First-principles data

[r2SCAN+rVV10] cubic LaRu2(100)/cubic NaCl(100): shortest film–substrate distance = 2.48 Å, interface dipole potential step ΔV = 1.00 eV
[r2SCAN+rVV10] Pt(001)/VN(110) interface: ideal work of separation = 3.38 J/m^2, adhesion energy Wad (capped at twice the metal's surface energy) = 3.38 J/m^2, Young's contact angle = 69.4 degrees, equilibrium interface separation deq = 1.98 Å
[r2SCAN meta-GGA] Ti2C [Fd-3m]: ρ = 4.47 g/cc, energy above the convex hull of competing phases = 5 meV/atom, E_coh per atom = 6.41 eV/atom, density of states at the Fermi level = 0.38 per eV per atom
[r2SCAN+rVV10] rhombohedral Al2O3(01-12)/monoclinic NiWO4(120), lattice match 2: ideal work of separation = 1.40 J/m^2, shortest film–substrate distance = 1.82 Å, interface dipole potential step ΔV = -1.31 eV
[r2SCAN+rVV10 with HSE06 band edges] P63/m Nb3Se4(10-10) on P-31m CdAs2O6(10-10) (remark: this method failed a lab check: a barrier's change between two metals on one substrate): Ec − EF at the interface = 0.186 eV, EF − Ev at the interface = 4.03 eV
[r2SCAN meta-GGA] Al13Ti3O21 [P-3]: ρ = 4.16 g/cc, energy above the convex hull of competing phases = 47 meV/atom, E_coh per atom = 6.36 eV/atom, density of states at the Fermi level = 0.08 per eV per atom
[r2SCAN with HSE06 band edges] Os3Hf on amorphous ZrO2 (remark: a learned potential made the glass; doubtful): EF − Ev at the interface = 3.75 eV
[HSE06+SOC] In0.25Ga0.75As0.4375P0.5625/AlP heterostructure grown on GaAs(001): CBO (second layer − the first layer) = -0.381 eV, VBO (first layer − the second layer) = 0.669 eV, calculated Eg(first layer) = 1.60 eV, calculated Eg(second layer) = 1.89 eV